First-principles data

crystal, space group, system, theory, remark, result
tetragonal BaTiO3, "P4mm, #99", potassium on the titanium site, r2SCAN, the perfect host is probably unstable at 0 K, Bader charge of the K atom (defect charge +1) 0.81 e; Bader charge of the K atom (defect charge -3) 0.76 e
rhombohedral Bi2Te3, -, potassium on the bismuth site, r²SCAN+rVV10, -, Bader charge of the K atom (defect charge 0) 0.77 e; Bader charge of the K atom (defect charge -2) 0.74 e